Within r2SCAN+rVV10, a Hf atom (in Cl3Hf; bonded to 3 Cl, and to 3 O of the surface) of the adsorbed product of the step O-H* + HfCl4 → O-HfCl3* + HCl on 4H-SiC(0001), with one OH on each top Si atom (coverage 1.02 per nm²) (remark: an idealized termination; the product may have lower forms) is found to have a minimum Hf–Cl bond length of 2.33 Å, a longest Hf-Cl bond distance of 2.45 Å, a length of the shortest bond from hafnium to surface oxygen of 1.97 Å, a distance from Hf to the farthest surface O atom bonded to it of 2.35 Å and a height relative to the topmost heavy atom of the surface before adsorption of 1.4 Å.

A Hf atom (in Cl3Hf; bonded to 3 Cl, and to 2 N of the surface) of the adsorbed product of the step N-H* + HfCl4 → N-HfCl3* + HCl on AlN(10-10) with coadsorbed NH2 and H, one on each first-layer Al and N atom, respectively (adsorption density 1.08 nm⁻²) was studied in r2SCAN+rVV10 (remark: the product may have lower forms), where its minimum Hf–Cl bond length equals 2.36 Å, its longest Hf-Cl bond distance equals 2.44 Å, its length of the shortest bond from hafnium to surface nitrogen equals 1.95 Å, its distance from Hf to the farthest surface N atom bonded to it equals 2.33 Å and its height relative to the topmost heavy atom of the surface before adsorption equals 1.4 Å.